Relaxed structures from a DFT study of Si(OEt)4 adsorbed on Ge(100)-(2×1), with one OH and one H on each dimer, and every OH on the same side of the row

They can include metastable forms and reference structures, such as a clean host or a free molecule. Learned potentials proposed many of the starting structures, and made any amorphous part.

A slab (C8Ge56H44O8Si), relaxed in r2SCAN+rVV10 with the first 32 atoms held:
117
Lattice="11.3135 0 0 0 11.3135 0 0 0 35" pbc="T T F"
H 3.679 0.85 5.012
H 9.329 0.845 5
H 4.81 1.982 5.005
H 10.466 1.981 5.005
H 0.845 3.673 5
H 6.507 3.678 5.011
H 1.98 4.81 5.005
H 7.639 4.811 5.005
H 3.673 6.502 5
H 9.335 6.507 5.012
H 4.809 7.638 5.005
H 10.467 7.639 5.005
H 0.85 9.335 5.012
H 6.502 9.33 5
H 1.982 10.467 5.005
H 7.637 10.466 5.005
Ge 2.828 0 5.94
Ge 8.485 0 5.94
Ge 0 2.828 5.94
Ge 5.657 2.828 5.94
Ge 2.828 5.657 5.94
Ge 8.485 5.657 5.94
Ge 0 8.485 5.94
Ge 5.657 8.485 5.94
Ge 1.414 1.414 7.354
Ge 7.071 1.414 7.354
Ge 4.243 4.243 7.354
Ge 9.899 4.243 7.354
Ge 1.414 7.071 7.354
Ge 7.071 7.071 7.354
Ge 4.243 9.899 7.354
Ge 9.899 9.899 7.354
Ge 11.288 0.019 8.759
Ge 8.492 2.802 8.763
Ge 2.813 2.851 8.759
Ge 0.03 5.646 8.759
Ge 5.633 5.674 8.762
Ge 2.841 8.452 8.76
Ge 8.466 8.511 8.758
Ge 5.686 11.304 8.761
Ge 4.263 1.435 10.096
Ge 7.049 4.228 10.103
Ge 9.917 7.093 10.086
Ge 1.394 9.878 10.085
Ge 9.886 1.405 10.248
Ge 1.431 4.255 10.246
Ge 7.079 9.909 10.249
Ge 4.231 7.055 10.253
Ge 8.523 5.634 11.402
Ge 2.861 11.272 11.393
Ge 5.626 2.856 11.534
Ge 11.291 8.507 11.512
Ge 0.003 2.834 11.658
Ge 5.654 8.482 11.67
Ge 8.483 11.311 11.739
Ge 2.833 5.649 11.751
Ge 1.5 1.315 12.866
Ge 7.175 6.994 12.894
Ge 6.997 1.493 13.039
Ge 9.849 4.313 12.977
Ge 1.333 7.148 13.031
Ge 4.172 9.954 12.986
Ge 9.953 9.847 13.115
Ge 4.293 4.191 13.16
Ge 6.302 5.171 14.239
Ge 5.136 0.484 14.265
Ge 3.296 2.192 14.252
Ge 8.013 3.35 14.257
Ge 10.787 6.162 14.274
Ge 8.974 7.908 14.27
Ge 2.314 9.012 14.269
Ge 0.584 10.839 14.252
H 5.457 0.062 15.705
H 8.419 3.075 15.706
H 11.137 5.763 15.718
H 2.705 8.653 15.713
O 0.311 0.18 15.903
H 8.082 0.417 15.881
O 2.456 2.282 15.854
O 6.25 5.902 15.89
O 8.35 8.223 15.925
H 0.902 0.95 15.999
H 2.71 4.784 16.112
H 7.675 7.551 16.118
H 3.814 6.168 16.33
H 5.949 5.23 16.529
H 3.047 2.066 16.601
C 3.12 5.492 16.832
C 8.373 0.428 16.934
H 9.181 1.148 17.059
H 2.295 6.085 17.235
H 8.751 10.749 17.182
O 6.645 2.049 17.448
H 2.389 10.91 17.422
O 4.933 3.994 17.463
H 4.048 10.29 17.478
H 6.409 -0.001 17.69
C 7.19 0.761 17.806
O 4.031 1.61 18.041
C 3.802 4.758 17.961
C 3.218 10.656 18.085
Si 5.321 2.591 18.207
H 3.099 4.075 18.45
H 4.181 5.454 18.715
H 2.889 9.846 18.739
C 3.638 0.533 18.911
H 7.483 0.782 18.863
H 2.812 0.893 19.53
H 4.47 0.286 19.578
H 7.553 3.317 19.658
O 5.559 2.744 19.808
C 6.713 3.391 20.358
H 6.484 4.454 20.492
H 7.304 1.695 21.541
C 7.059 2.749 21.68
H 7.921 3.247 22.129
H 6.218 2.819 22.37

A slab (C8Ge56H44O8Si), relaxed in r2SCAN+rVV10 with the first 32 atoms held:
117
Lattice="11.3135 0 0 0 11.3135 0 0 0 35" pbc="T T F"
H 3.679 0.85 5.012
H 9.329 0.845 5
H 4.81 1.982 5.005
H 10.466 1.981 5.005
H 0.845 3.673 5
H 6.507 3.678 5.011
H 1.98 4.81 5.005
H 7.639 4.811 5.005
H 3.673 6.502 5
H 9.335 6.507 5.012
H 4.809 7.638 5.005
H 10.467 7.639 5.005
H 0.85 9.335 5.012
H 6.502 9.33 5
H 1.982 10.467 5.005
H 7.637 10.466 5.005
Ge 2.828 0 5.94
Ge 8.485 0 5.94
Ge 0 2.828 5.94
Ge 5.657 2.828 5.94
Ge 2.828 5.657 5.94
Ge 8.485 5.657 5.94
Ge 0 8.485 5.94
Ge 5.657 8.485 5.94
Ge 1.414 1.414 7.354
Ge 7.071 1.414 7.354
Ge 4.243 4.243 7.354
Ge 9.899 4.243 7.354
Ge 1.414 7.071 7.354
Ge 7.071 7.071 7.354
Ge 4.243 9.899 7.354
Ge 9.899 9.899 7.354
Ge 11.287 0.021 8.759
Ge 8.495 2.804 8.761
Ge 2.81 2.851 8.76
Ge 0.027 5.645 8.761
Ge 5.635 5.675 8.762
Ge 2.842 8.457 8.759
Ge 8.465 8.509 8.76
Ge 5.684 11.301 8.76
Ge 4.261 1.433 10.092
Ge 7.058 4.231 10.1
Ge 9.911 7.087 10.092
Ge 1.4 9.889 10.084
Ge 9.885 1.406 10.249
Ge 1.423 4.251 10.248
Ge 4.235 7.061 10.25
Ge 7.077 9.906 10.251
Ge 8.515 5.634 11.423
Ge 2.861 11.283 11.405
Ge 5.64 2.848 11.513
Ge 11.298 8.507 11.497
Ge 8.478 0.001 11.735
Ge 11.309 2.83 11.672
Ge 2.833 5.653 11.732
Ge 5.656 8.483 11.682
Ge 1.506 1.327 12.892
Ge 7.159 6.983 12.925
Ge 6.989 1.488 13.04
Ge 9.839 4.306 12.998
Ge 1.338 7.149 13.014
Ge 4.177 9.964 12.993
Ge 4.305 4.193 13.108
Ge 9.951 9.841 13.092
Ge 3.308 2.257 14.248
Ge 0.598 10.822 14.224
Ge 5.117 0.505 14.276
Ge 7.994 3.34 14.277
Ge 6.264 5.161 14.272
Ge 10.806 6.16 14.268
Ge 8.987 7.904 14.262
Ge 2.326 8.999 14.267
H 5.444 0.085 15.717
H 8.398 3.006 15.718
H 11.198 5.777 15.703
H 2.698 8.656 15.719
O 0.424 0.288 15.851
O 2.682 2.617 15.893
O 6.083 5.889 15.901
O 8.419 8.281 15.929
H 1.968 1.996 16.1
H 7.672 7.699 16.136
H 11.209 11.087 16.47
H 6.063 5.199 16.596
H 8.888 5.492 16.689
H 8.743 11.06 16.695
H 6.936 1.432 16.956
H 9.417 1.316 17.206
H 4.001 4.215 17.438
C 8.787 0.478 17.508
C 7.388 0.952 17.831
O 5.976 3.924 17.842
C 8.809 5.397 17.777
H 4.317 1.794 17.953
H 6.748 0.109 18.107
O 8.588 4.014 18.072
H 10.921 5.263 18.15
H 7.949 6 18.092
H 10.27 6.913 18.166
C 4.599 3.898 18.293
H 9.233 11.31 18.381
C 10.071 5.878 18.45
C 4.169 2.524 18.749
Si 7.238 3.464 18.784
O 7.385 1.858 18.938
H 3.104 2.544 18.988
H 4.492 4.632 19.096
H 9.972 5.825 19.536
H 4.718 2.206 19.637
O 6.973 4.1 20.251
H 8.757 3.424 21.084
C 7.764 3.768 21.397
H 6.958 1.793 21.663
H 7.898 4.692 21.966
C 7.074 2.715 22.234
H 6.087 3.063 22.542
H 7.659 2.499 23.13

A slab (C8Ge56H44O8Si), relaxed in r2SCAN+rVV10 with the first 32 atoms held:
117
Lattice="11.3135 0 0 0 11.3135 0 0 0 35" pbc="T T F"
H 3.679 0.85 5.012
H 9.329 0.845 5
H 4.81 1.982 5.005
H 10.466 1.981 5.005
H 0.845 3.673 5
H 6.507 3.678 5.011
H 1.98 4.81 5.005
H 7.639 4.811 5.005
H 3.673 6.502 5
H 9.335 6.507 5.012
H 4.809 7.638 5.005
H 10.467 7.639 5.005
H 0.85 9.335 5.012
H 6.502 9.33 5
H 1.982 10.467 5.005
H 7.637 10.466 5.005
Ge 2.828 0 5.94
Ge 8.485 0 5.94
Ge 0 2.828 5.94
Ge 5.657 2.828 5.94
Ge 2.828 5.657 5.94
Ge 8.485 5.657 5.94
Ge 0 8.485 5.94
Ge 5.657 8.485 5.94
Ge 1.414 1.414 7.354
Ge 7.071 1.414 7.354
Ge 4.243 4.243 7.354
Ge 9.899 4.243 7.354
Ge 1.414 7.071 7.354
Ge 7.071 7.071 7.354
Ge 4.243 9.899 7.354
Ge 9.899 9.899 7.354
Ge 11.292 0.017 8.758
Ge 8.495 2.806 8.764
Ge 2.808 2.853 8.758
Ge 0.022 5.646 8.764
Ge 5.637 5.675 8.759
Ge 2.848 8.452 8.759
Ge 8.467 8.506 8.761
Ge 5.686 11.298 8.76
Ge 4.261 1.435 10.084
Ge 7.059 4.241 10.103
Ge 9.901 7.081 10.103
Ge 1.403 9.88 10.082
Ge 9.892 1.405 10.243
Ge 1.421 4.252 10.248
Ge 7.08 9.901 10.25
Ge 4.242 7.057 10.253
Ge 2.865 11.282 11.393
Ge 5.638 2.852 11.502
Ge 8.5 5.64 11.453
Ge 11.302 8.497 11.496
Ge 11.305 2.831 11.673
Ge 2.834 5.649 11.732
Ge 5.67 8.472 11.686
Ge 8.488 11.312 11.724
Ge 1.508 1.324 12.88
Ge 7.002 1.497 13.011
Ge 9.837 4.304 13.011
Ge 7.145 6.979 12.985
Ge 1.343 7.143 13.018
Ge 4.191 9.963 12.972
Ge 4.293 4.175 13.109
Ge 9.96 9.839 13.084
Ge 5.153 0.498 14.244
Ge 3.325 2.213 14.236
Ge 2.342 9.005 14.24
Ge 0.609 10.815 14.21
Ge 7.987 3.336 14.288
Ge 6.23 5.124 14.313
Ge 10.817 6.148 14.281
Ge 9.018 7.905 14.27
H 5.519 0.125 15.687
H 8.366 2.965 15.729
H 11.181 5.762 15.724
H 2.731 8.684 15.684
O 0.431 0.268 15.845
O 2.718 2.466 15.905
O 6.068 5.588 16.037
O 8.542 8.32 15.962
H 1.986 1.85 16.068
H 5.263 6.084 16.267
H 7.956 7.629 16.301
H 5.697 8.543 16.378
H 0.098 10.969 16.51
H 0.482 8.59 16.603
O 4.24 7.425 17.252
H 4.015 10.165 17.305
C 5.28 8.411 17.381
H 3.339 4.175 17.459
H 0.929 3.586 17.652
C 0.516 8.326 17.67
H 0.167 7.293 17.751
O 2.23 5.856 17.916
C 4.804 9.739 17.927
H 5.643 10.438 17.944
H 6.063 7.992 18.02
O 1.865 8.427 18.118
H 9.947 9.274 18.062
C 2.732 4.559 18.28
Si 2.971 7.246 18.27
C 1.562 3.641 18.538
C 10.957 9.26 18.476
H 0.053 10.274 18.471
H 1.92 2.635 18.766
H 4.428 9.636 18.946
H 3.362 4.649 19.171
H 0.961 3.999 19.376
H 10.906 8.939 19.519
O 3.597 7.307 19.772
H 1.048 6.548 20.45
H 2.381 8.641 20.776
C 2.84 7.658 20.93
C 1.779 6.627 21.257
H 2.229 5.644 21.406
H 3.556 7.745 21.75
H 1.249 6.906 22.17

A slab (Ge56H24O4), relaxed in r2SCAN+rVV10 with the first 32 atoms held:
84
Lattice="11.3135 0 0 0 11.3135 0 0 0 28" pbc="T T F"
H 3.679 0.85 5.012
H 9.329 0.845 5
H 4.81 1.982 5.005
H 10.466 1.981 5.005
H 0.845 3.673 5
H 6.507 3.678 5.011
H 1.98 4.81 5.005
H 7.639 4.811 5.005
H 3.673 6.502 5
H 9.335 6.507 5.012
H 4.809 7.638 5.005
H 10.467 7.639 5.005
H 0.85 9.335 5.012
H 6.502 9.33 5
H 1.982 10.467 5.005
H 7.637 10.466 5.005
Ge 2.828 0 5.94
Ge 8.485 0 5.94
Ge 0 2.828 5.94
Ge 5.657 2.828 5.94
Ge 2.828 5.657 5.94
Ge 8.485 5.657 5.94
Ge 0 8.485 5.94
Ge 5.657 8.485 5.94
Ge 1.414 1.414 7.354
Ge 7.071 1.414 7.354
Ge 4.243 4.243 7.354
Ge 9.899 4.243 7.354
Ge 1.414 7.071 7.354
Ge 7.071 7.071 7.354
Ge 4.243 9.899 7.354
Ge 9.899 9.899 7.354
Ge 11.291 0.019 8.761
Ge 8.498 2.801 8.76
Ge 2.809 2.852 8.76
Ge 0.027 5.645 8.759
Ge 5.634 5.676 8.761
Ge 2.841 8.458 8.759
Ge 8.466 8.508 8.761
Ge 5.684 11.301 8.761
Ge 4.255 1.428 10.093
Ge 7.058 4.231 10.093
Ge 9.915 7.086 10.092
Ge 1.399 9.884 10.091
Ge 9.891 1.407 10.25
Ge 1.423 4.253 10.248
Ge 4.232 7.062 10.248
Ge 7.078 9.907 10.25
Ge 8.519 5.626 11.416
Ge 2.858 11.28 11.417
Ge 5.637 2.849 11.504
Ge 11.295 8.504 11.504
Ge 0 2.832 11.677
Ge 2.824 5.661 11.734
Ge 5.652 8.485 11.677
Ge 8.489 11.309 11.731
Ge 1.493 1.315 12.905
Ge 7.171 6.993 12.904
Ge 6.995 1.489 13.019
Ge 9.847 4.313 13.004
Ge 1.333 7.153 13.031
Ge 4.171 9.952 13.004
Ge 4.295 4.191 13.102
Ge 9.958 9.841 13.098
Ge 3.324 2.216 14.226
Ge 6.27 5.161 14.226
Ge 5.148 0.491 14.267
Ge 7.994 3.337 14.266
Ge 10.791 6.17 14.285
Ge 8.977 7.914 14.266
Ge 2.315 9.007 14.285
Ge 0.571 10.822 14.267
H 5.486 0.134 15.724
H 8.351 2.998 15.723
H 11.151 5.779 15.726
H 2.706 8.648 15.727
O 0.215 0.114 15.912
O 2.565 2.395 15.866
O 6.094 5.918 15.868
O 8.369 8.269 15.911
H 0.834 0.828 16.124
H 7.656 7.648 16.121
H 3.211 2.548 16.563
H 5.954 5.271 16.566

The free adsorbate (C8H20O4Si), relaxed in r2SCAN+rVV10:
33
C8H20O4Si
Si -0.083 0.127 -0.43
C 3.271 -1.485 -1.718
C 1.932 -1.512 -1.021
O 1.268 -0.27 -1.243
H 3.891 -0.68 -1.323
H 3.137 -1.321 -2.787
H 3.794 -2.432 -1.574
H 2.064 -1.68 0.057
H 1.313 -2.328 -1.411
C 1.397 0.947 3.147
C 1.26 1.14 1.655
O 0.224 0.288 1.168
H 2.182 1.593 3.544
H 0.46 1.19 3.65
H 1.651 -0.089 3.376
H 1.014 2.183 1.421
H 2.202 0.904 1.145
C -1.844 3.494 -1.473
C -1.755 2.181 -0.733
O -0.559 1.508 -1.128
H -0.986 4.125 -1.237
H -1.856 3.322 -2.55
H -2.755 4.026 -1.194
H -1.745 2.349 0.351
H -2.618 1.546 -0.963
C -2.738 -2.792 -0.018
C -1.489 -2.048 0.391
O -1.262 -0.984 -0.533
H -2.629 -3.2 -1.024
H -2.932 -3.614 0.672
H -3.598 -2.122 -0.011
H -1.587 -1.639 1.401
H -0.625 -2.725 0.393
